Computed values

harmonic transition-state theory on optB88-vdW//rev-vdW-DF2 gives the dissociation of adsorbed CCHCHCCCHO into adsorbed CCHCHCCCO and H on Ir(211) (remark: the same calculation in rev-vdW-DF2 missed its lab check on barriers) a log10 of the forward rate constant in s⁻¹ at 200 °C of 6.6, a log10 of the forward rate constant in s⁻¹ at 300 °C of 7.9, a log10 of the forward rate constant in s⁻¹ at 400 °C of 8.9 and a log₁₀(k_−1/s⁻¹), reverse step, per site with θ = 1 for each reacting adsorbate, T = 300 °C of 5.8.
r2SCAN+rVV10 gives the reaction Si-CH3 + NH3 → Si-NH2 + CH4 of one molecule with one Si-CH3 bond in organosilicate glass (SiCOH) with one methyl group to each Si (modelled as Si22C22O33H66) (at one 1.84 Å bond picked as typical, with the attacked Si bonded to 3 O and 1 C, and the leaving C to 3 H and 1 Si at angles of 109°, 111° and 113° to the bond) (remark: not checked against measurements; the glass is a bond-switching model; other bonds change too) a relative energy ΔE of the reactant complex (free gas + empty glass = 0) of 0.35 eV.
CCSD(T)//ωB97X-D3(BJ) predicts that neutral loss of SiH3 on electron ionization of gaseous Ge(SiH3)2 (products: Ge(SiH3)⁺ + SiH3 + 2 e⁻) (remark: not checked against measurements) has a thermodynamic threshold energy at 0 K of 10.00 eV.
DD-RSH-CAM + a hydrogenic model with r2SCAN's band mass predicts that interstitial Li in 2H-MoS2 (remark: a lower state may be missing; this method missed its lab check) has a transition level ε(+/0) measured from the VBM of 1.38 eV and a transition level ε(+/0) measured down from the CBM of 0.09 eV.
PBEsol (partly with r2SCAN force constants) + T-matrix and Boltzmann transport predicts that an O substitutional in C in Fd-3m (charge -1, 1 unpaired electron, no free-carrier scattering, 1e20 defects/cm³) (remark: the same calculation in r2SCAN missed its lab check on dopants that give free carriers; leaves out scattering by the defect's spin or reorientation; rough, as its spin state depends on the k-points) has a mean phonon-defect scattering rate at 4 THz (force-constant perturbation only) of 0.57 ns⁻¹, a mean phonon-defect scattering rate at 6 THz (force-constant perturbation only) of 3.8 ns⁻¹, a mean phonon-defect scattering rate at 8 THz (force-constant perturbation only) of 23 ns⁻¹, a mean phonon-defect scattering rate at 12 THz (force-constant perturbation only) of 180 ns⁻¹, a mean phonon-defect scattering rate at 16 THz (force-constant perturbation only) of 140 ns⁻¹ and a mean phonon-defect scattering rate at 24 THz (force-constant perturbation only) of 110 ns⁻¹.
HSE06 predicts that the complex formed by a N substitutional on O and a N substitutional on O in bixbyite In2O3 (charge +3, spin 1/2, about C1 symmetry, nucleus: In with 5 O at 2.09 to 2.20 Å and 1 N at 2.45 Å, 2.45 Å from the atom with the most spin) has a C_Q(¹¹⁵In) of 252 MHz, an EFG asymmetry parameter η of 0.07, a net spin within the atom's Voronoi cell of 0.023 electrons, a N_s↑ − N_s↓ in the atom's PAW sphere of 0.003 electrons, a p-projected spin magnetization within the atom's PAW sphere of 0.012 electrons and a d contribution to the site's PAW-sphere spin magnetisation of 0.009 electrons.
r2SCAN+rVV10 predicts that indium-doped zinc blende Ga0.75Sc0.25N, 16.7 at.% on the cation sublattice (stress-free, one quasi-random Ga28Sc12In8N48 cell) (remark: not checked against measurements) has an energy difference from the wurtzite phase, E − E_wurtzite of 47.9 meV per formula unit.
r2SCAN+rVV10//rev-vdW-DF2 predicts that the reaction SiHF* → SiF* + H* on Si-terminated MnP-type RhSi(011) (axes b < a < c) (remark: not checked against measurements) has a reaction energy with each species adsorbed separately of 0.09 eV.